Calculated properties

A copper atom occupying a boron lattice site in c-BN was studied in r2SCAN with HSE06 band edges (remark: such peaks were too low in GaN; this method missed its lab check on levels), where its emission peak energy for radiative electron capture in charge state 0 equals 3.03 eV.
a neutral O atom interacting with a neutral Tl atom in vacuum (lowest-energy state found, μ > 0 for Tl(δ+) polarity) was studied in scalar-relativistic r2SCAN, where its dipole moment with the atoms 0.2 Å apart equals -2.12 D, its dipole moment with the atoms 0.25 Å apart equals -0.85 D, its dipole moment with the atoms 0.3 Å apart equals 1.08 D, its dipole moment with the atoms 0.35 Å apart equals 2.97 D, its dipole moment with the atoms 0.4 Å apart equals 3.60 D and its dipole moment with the atoms 0.45 Å apart equals 3.32 D.
A F dopant on an O site adjacent to H in an interstitial position (F_O–Hᵢ) in baddeleyite (zirconium(IV) oxide) (charge 0, on the O site with 3 Zr at 2.05 to 2.16 Å, atom: O with 4 Zr at 2.08 to 2.30 Å, 4.0 Å from the defect) was studied in HSE06 ΔSCF on r2SCAN geometries (remark: such values missed their lab check), where its O 1s binding energy shift with respect to the corresponding site in the pristine bulk equals 0.24 eV and its O 1s XPS chemical shift vs. the mean of all oxygen sites in the defect-free crystal equals 0.49 eV.
Within collision-limit rate theory on ωB97M-V//ωB97X-D3(BJ), the gas-phase ligand-exchange reaction ZrCl₄ + Al(CH₃)₃ → Zr(CH₃)Cl₃ + Al(CH₃)₂Cl (remark: not checked against measurements; no saddle was found, and the real rate may be far lower; a second search found a slower path, over a saddle) is found to have a log10 of the upper-bound bimolecular rate constant in cm³/(molecule·s) at 100 °C (high-pressure limit) of -10.0, a log10 of the upper-bound bimolecular rate constant in cm³/(molecule·s) at 200 °C (high-pressure limit) of -9.8, a log10 of the upper-bound bimolecular rate constant in cm³/(molecule·s) at 300 °C (high-pressure limit) of -9.6 and a log10 of the upper-bound bimolecular rate constant in cm³/(molecule·s) at 400 °C (high-pressure limit) of -9.5.
Within ωB97M-V//ωB97X-D3(BJ), the gas-phase abstraction Ir(MeCp)(chd) + OH → Ir(cyclo[CH2CHCHCHCHCH])(MeCp) + H2O (chd: 1,3-cyclohexadiene) (remark: this method missed its lab check on transition metals' reaction enthalpies) is found to have a ΔH_rxn at 298 K of -113.4 kJ mol⁻¹, a reaction free energy ΔG at 100 °C and 1 bar of -118.9 kJ mol⁻¹, a reaction free energy ΔG at 200 °C and 1 bar of -120.7 kJ mol⁻¹, a reaction free energy ΔG at 300 °C and 1 bar of -122.6 kJ mol⁻¹ and a reaction free energy ΔG at 400 °C and 1 bar of -124.5 kJ mol⁻¹.
Within RPBE//rev-vdW-DF2, the surface reaction C5H5* + O* → cyclo[CCHCHCHCH]* + OH* over Ru(101̄5) is found to have a barrier height from the separately adsorbed reactants of 1.85 eV.
Within r2SCAN ΔSCF on r2SCAN+rVV10 geometries, an O atom (bonded to H and C) of intact adsorbed EtCOOH on pristine α-Al₂O₃(0001) (surface coverage 0.73 nm⁻²) (remark: at best metastable, as a reacted form is lower) is found to have an initial-state term of ΔE_B(O 1s) relative to the substrate line of 4.40 eV.
the ionization equilibrium [PbCl(H₂O)₃]⁺ ⇌ H⁺ + [PbCl(OH)(H₂O)₂] in aqueous media was studied in PBE0-D3(BJ)/SMD//B3LYP-D4 with 12 explicit outer waters (remark: the same calculation in ωB97M-V/SMD missed its lab check; the method's mean absolute error on like measurements is 2.2 log units), where its pKa (25 °C) equals 7.9.
C₂H₂ on amorphous SiO₂ with 4.1 OH/nm² (non-dissociative adsorption, θ = 0.69 nm⁻²) was studied in r2SCAN+rVV10 (remark: one small patch, and a learned potential made the glass; the surface is metastable, as it has a lower form; at best metastable, as a reacted form is lower in r2SCAN+rVV10), where its E_def(surface) equals 0.02 eV, its adsorbate distortion energy equals 0.00 eV, its interaction energy of the strained adsorbate and surface in the distortion/interaction analysis equals -0.49 eV, its nonlocal correlation contribution to the adsorption energy (dispersion) equals -0.13 eV, its change in zero-point vibrational energy on adsorption equals 0.03 eV and its highest-frequency harmonic mode of the adsorbate equals 3464 1/cm.
Within PBEsol + Landauer transport, interstitial F at the Σ7 (321)[-111] symmetric tilt grain boundary in CsCl-type RuAl (1.0 at/nm² of solute) (remark: the same calculation in r2SCAN missed its lab check on pure metals' clean boundaries; may not be converged) is found to have an excess specific resistance relative to the clean boundary of -0.050 fΩ m², an areal resistance of 1.02 fΩ m², an average reflection probability R of 58.3 % and an areal Landauer conductance of 0.5699 ×10¹⁵ S/m².
Within RPBE-D3//r2SCAN+rVV10, HfCp(NMe2)3 adsorbed on amorphous HfO2 with 6.7 OH per nm² (coverage 0.84 per nm², intact) (remark: not checked against measurements; one small patch, and a learned potential made the glass; at best metastable, as a reacted form is lower in r2SCAN+rVV10; a bond of the surface opens) is found to have an E_slab+ads − E_slab − E_ads,free of -1.27 eV.
The 24 In atoms in amorphous InGaZnO₄ with a low mass density of 5.24 g cm⁻³ (sample 4, generated by quenching, no defect introduced) was studied in r²SCAN (remark: not checked against measurements; a learned potential made the glass), where its std dev of initial-state ΔBE(In 1s) over atomic sites equals 0.35 eV, its min. In 1s ΔE_B (initial state, vs. mean) equals -0.57 eV and its highest initial-state In 1s core-level shift (CLS) with respect to the atoms' mean binding energy equals 0.86 eV.
Within ωB97M-V/SMD//B3LYP-D4 with no outer waters and a literature proton hydration energy, the aqueous equilibrium [Sb(OH)4]⁻ + Cl⁻ + H⁺ ⇌ [SbCl(OH)3]⁻ + H2O (remark: not checked against measurements, and ωB97M-V/SMD's mean absolute error on binding constants is 8.1 log units) is found to have a log10 equilibrium constant (25 °C) of 16.9 and a Δ_rG⦵(25 °C) of -96.6 kJ mol⁻¹.
The reaction Ti-O + H2O → Ti-OH + H-O of one molecule with one Ti-O bond in amorphous TiSi2O6 (at one 1.81 Å bond picked as typical, with the attacked Ti bonded to 4 O, and the leaving O to 1 Si and 1 Ti at an angle of 155° to the bond) was studied in r2SCAN on r2SCAN+rVV10 geometries (remark: the same calculation in r2SCAN+rVV10 missed its lab check on reaction energies; a learned potential made the glass; the search is unsure in glasses with a metal; the attacked bond doesn't fully break), where its energy change on reaction, starting from the free gas and the gas-free glass (negative when favoured) equals 0.23 eV.
Within r2SCAN+rVV10, the reaction Hf(NMe2)4 → C8H23HfN4* + H* (by C-H scission; Hf(NMe2)4 = tetrakis(dimethylamido)hafnium) at a full inhibitor layer of aniline (bound by aniline → C6H6N* + ½ H2; 2.0 per nm²), less one molecule per cell, on W(110) (clean surface) (1.48 nm² surface unit cell) (remark: not checked against measurements) is found to have a ΔE_r for forming the adsorbed products from the non-interacting reactants of -3.82 eV.
Within RPBE, off-center substitutional C at the Ta site in elemental tantalum (Im3̄m) (remark: not checked against measurements) is found to have a site energy of C relative to its most favourable site, E_f − E_f,min of 2.88 eV.
Within DD-PBE0, an O vacancy that has trapped two H in amorphous In–Ga–Zn oxide of composition In:Ga:Zn = 1:2:1 (remark: a learned potential made the glass; not checked against measurements; a larger cell would probably lower r2SCAN's barrier at some sites) is found to have a site-to-site standard deviation of the minimum single-hop activation energy for 2 M–H → H₂ (q = 0) of 0.25 eV.
the gas-phase dissociation GaMe2(NH2)⁺ → GaMe2⁺ + NH2 was studied in ωB97M-V//ωB97X-D3(BJ) (remark: not checked against measurements), where its fragmentation energy at 0 K equals 1.28 eV.
An O atom (bonded to 2 Si at 1.62 Å with an angle of 149°; 5.3 Å into the amorphous SiO2 from the interface) in a stack of nitrided SiO₂/Si(001) was studied in r2SCAN ΔSCF on HSE06 geometries (remark: atoms' shifts narrowly missed their lab check; one small model of the interface), where its O 1s core-electron binding energy shift (ΔCEBE), with the a-SiO₂ interior average set to zero equals 0.15 eV.
Within r²SCAN, an extra Ga atom in hydrogenated amorphous silicon carbide (SiC:H) with 42% H (charge 0, mean over cells) (remark: not checked against measurements; the glass is a bond-switching model; charge or spin leaves the guest in some cells) is found to have a migration energy barrier to a distance of 10 Å, referenced to the lowest site of 2.11 eV.
Within B2GP-PLYP-D3(BJ)//ωB97X-D3(BJ), gaseous SF4 (name: sulfur tetrafluoride) is found to have an adiabatic ionization energy of 11.72 eV and an electron affinity (adiabatic) of 1.67 eV.
Within HSE06, an O dopant on a P site adjacent to H in an interstitial position (O_P–Hᵢ) in gallium monophosphide (most stable geometry for each charge state) (remark: not checked against measurements) is found to have a lowest eigenvalue of the elastic dipole tensor in charge state 0 (positive for lattice expansion) of -10.7 eV, an intermediate eigenvalue of the elastic dipole tensor in charge state 0 (positive for lattice expansion) of -10.7 eV and a P_1 in the 0 charge state (elastic dipole principal values ordered P_1 ≥ P_2 ≥ P_3, positive for dilatation of the crystal) of 8.8 eV.
Within HSE06, a Mg dopant on a Si site adjacent to a vacancy on the C sublattice (Mg_Si–V_C) in 4H-carborundum (on the hexagonal site of C and the quasi-cubic site of Si, magnetic moment 1 μB at charge -1 and 0 μB at charge -2, metastable configuration at charge -1) (remark: such values missed their lab check) is found to have a Franck–Condon relaxation energy in charge state -1 after a vertical transition from charge state -2 of 0.46 eV, a HR factor, q = -1, starting at the q = -2 geometry of 9.4, an effective phonon energy ħΩ in charge state -1, along the -1/-2 configuration coordinate of 43 meV, a Franck–Condon relaxation energy in charge state -2 after a vertical transition from charge state -1 of 0.40 eV, a HR factor, q = -2, starting at the q = -1 geometry of 7.9 and an effective phonon energy ħΩ in charge state -2, along the -1/-2 configuration coordinate of 43 meV.
Within r2SCAN+rVV10, the reaction Si-H + NH3 → Si-NH2 + H2 of one molecule with one Si-H bond in a-SiCN:H (39 at.% H, Si₃₆N₂₂C₂₈H₅₄) (at one 1.49 Å bond picked for a low transition state, with the attacked Si bonded to 1 H, 1 N and 2 C, and the leaving H to 1 Si, at the transition state) (remark: the glass is a bond-switching model; the highest of 2 saddles) is found to have an imaginary wavenumber ν̃‡ with the spectator glass atoms fixed of 96 1/cm, a r(Si_attacked–H_leaving) of 2.00 Å, a distance between the attacked Si and the N of the molecule of 1.90 Å, a N(molecule)–H(transferred) distance of 1.02 Å and an internuclear distance r between the leaving and transferred H atoms of 2.16 Å.